Computed values

r²SCAN+rVV10 run on TlHgInCl4 (space group C2/m) finished: average partial charge on thallium by Bader partitioning = 0.77 e, average partial charge on mercury by Bader partitioning = 0.07 e, average partial charge on indium by Bader partitioning = 1.66 e, average partial charge on chlorine by Bader partitioning = -0.62 e
r²SCAN+U run on quadruple perovskite PrCu3Mn4O12 (space group Im-3) finished: R at λ = 450 nm = 29 %, R at λ = 550 nm = 22 %, R at λ = 633 nm = 21 %, R at λ = 650 nm = 22 %